Formula & Case & Functional & Remark & Result \\
\hline
amorphous Ga-Zn oxide (Ga:Zn = 5:1) & O atom (bonded to 2 Ga and 1 Zn; 2.85 Å from the defect) at an O vacancy (charge 0; the missing O was bonded to 3 Ga; nearest metals Ga at 1.5 Å, Ga at 1.5 Å, Ga at 2.0 Å, Ga at 3.2 Å and Zn at 3.3 Å) & r2SCAN meta-GGA & not checked against measurements; a learned potential made the glass; with the core hole its sign may differ & initial-state chemical shift of the O 1s binding energy from its mean in the defect-free film -0.01 eV; initial-state contribution to the O 1s binding energy shift, referenced to the same atom with no defect present -0.56 eV \\
gaseous ZrI4 & name: zirconium tetraiodide & binary-encounter-Bethe (BEB) theory on G0W0 levels//ωB97X-D3(BJ) & not checked against measurements & peak total electron-impact ionisation cross-section 26.6 Å²; energy of the electron-impact ionisation cross-section maximum 54 eV \\
Mg-doped 4H-SiC (P6₃mc, 1.3×10²¹ cm⁻³, 2.78% of Si sites substituted) & neutral dopant in a periodic supercell, quasi-cubic site with 4 C neighbors, undoped r2SCAN lattice parameters, 3m site symmetry, without SOC & TASK on r²SCAN geometries & not checked against measurements; another form is close in energy, and other methods may prefer it & ratio of doped to undoped valence-band velocity, folding-corrected, at the level for one hole per dopant 0.83; Bloch character retained by the unfolded valence band at the energy to which one hole per dopant would empty it 64 %; valence-band weight on Mg at the depth one hole per dopant would empty the band to 1.3 %; pristine-crystal projected weight of the VB on the substituted atom at the level one hole per dopant would reach 0.8 % \\
glassy ZrSiO$_4$ & reaction Zr-O + NH3 → Zr-NH2 + H-O of one molecule with one Zr-O bond, for a single typical 2.24 Å bond, target Zr 6-fold coordinated by O, leaving O attached to 1 Si and 2 Zr at 106° and 129° to the bond & r²SCAN+rVV10 & a learned potential made the glass; other bonds change too; the attacked bond doesn't fully break & ZPE(TS) − ZPE(free gas) − ZPE(empty glass) 0.09 eV; ΔE$_{ZPE}$ for the reaction (starting from the free gas and the empty glass) 0.10 eV \\
amorphous In-Ga-Zn oxide (In:Ga:Zn = 4:2:3) & O atom (bonded to 2 In and 1 Ga; 3.14 Å from the defect) at an O vacancy (charge 0; the missing O was bonded to 1 In, 1 Ga and 1 Zn; nearest metals Ga at 1.7 Å, Zn at 1.9 Å, In at 2.4 Å, Zn at 3.0 Å and Zn at 3.5 Å) & HSE06 on r²SCAN geometries & such values missed their lab check; a learned potential made the glass & nuclear quadrupole coupling constant C_Q of ¹⁷O 4.57 MHz \\
SiO$_2$ film on the Si(001) substrate & Si atom (bonded to 1 H at 1.61 Å and 3 Si at 2.33 to 2.38 Å; bonded to the added H; 2.2 Å into the Si from the interface) at B on Si's site with added H (charge 0; 3.5 Å into the Si from the interface) in a stack & HSE06 hybrid DFT & one small model of the interface & q_Si (IAO, ground state) 0.17 e \\
the reaction Ta(CH3O)5(NH2)* → Ta(CH3O)5* + NH2* on N-terminated ε-TaN(10-11) & - & harmonic transition-state theory on RPBE//rev-vdW-DF2 & - & log10(k$_1$/s⁻¹), forward step, T = 200 °C 9.9; log10(k$_1$/s⁻¹), forward step, T = 300 °C 10.4; log10(k$_1$/s⁻¹), forward step, T = 400 °C 10.8; log10 k$_b$ (s⁻¹ per site, unit coverages) at 300 °C -12.2 \\
4H-silicon carbide & phosphorus at the silicon position adjacent to beryllium at the silicon position ($\mathrm{P_{Si}}$–$\mathrm{Be_{Si}}$), most favourable atomic arrangement for each defect charge & r2SCAN meta-GGA & not checked against measurements & relaxation volume in charge state -1 with the Fermi level at the valence band maximum -3.6 Å³; relaxation volume at charge -1, Fermi level at the bottom of the conduction band -3.9 Å³; linear strain dependence of the formation energy under in-plane biaxial tension on (001), defect charge -1, Fermi level pinned at the valence band edge 129 meV/%; dE_f/dε for uniaxial stress ∥ [100] (ε > 0 in tension, q = -1, E$_F$ = E$_{VBM}$, min. over orientations) 48 meV/%; maximum strain derivative of the defect formation energy over orientations, uniaxial tension along [100], charge state -1, Fermi level at the VBM 53 meV/% \\